Calculated properties

The reaction C6H6N* + H2O → aniline + OH* at a full inhibitor layer of aniline (bound by aniline + OH* → C6H6N* + H2O; 4.2 per nm²) on amorphous HfO2 with 6.7 OH/nm² (surface cell area 1.19 nm²) was studied in r2SCAN+rVV10 (remark: one patch of a glass that a learned potential made), where its d_O-Hf (new bond, product state) equals 2.21 Å.

The reaction [C5H7O2]* + WF6 → F* + [C5H7O2]WF5* at a full inhibitor layer of acetylacetone (enol) (bound by Hacac → C5H7O2* + ½ H2; 3.4 per nm²), less one molecule per cell, on clean (100)-oriented TiN surface (1.78 nm² slab cell, gas phase at 10 Pa) was studied in transition-state theory on optB88-vdW//r2SCAN+rVV10 (remark: not checked against measurements; from a constrained structure, not a true saddle; its electronic state is in doubt; other bonds change too; the adsorbed precursor is ionized, so this holds only at about one per cell; with estimated vibrations), where its common logarithm of the net per-site reaction rate in s⁻¹ at 250 °C, competition from other reactions ignored equals 3.0, its common logarithm of the net per-site reaction rate in s⁻¹ at 400 °C, competition from other reactions ignored equals 2.2 and its common logarithm of the net per-site reaction rate in s⁻¹ at 550 °C, competition from other reactions ignored equals 1.7.

Within transition-state theory on r2SCAN+rVV10, trihydrido(trimethylamine)aluminium adsorbed on amorphous SiO2 with 4.1 OH/nm² (surface cell area 1.45 nm²) (remark: not checked against measurements; one patch of a glass that a learned potential made; the slab has a lower form) is found to have an activation energy for molecular desorption from the Arrhenius equation at 250 °C of 1.04 eV, a lg(A/s⁻¹) for desorption of the undissociated molecule, T = 250 °C of 16.8, a log10[k_des,mol (s⁻¹)] at 150 °C of 4.4, a log10[k_des,mol (s⁻¹)] at 250 °C of 6.8, a log10[k_des,mol (s⁻¹)] at 350 °C of 8.4 and a log10[k_des,mol (s⁻¹)] at 450 °C of 9.5.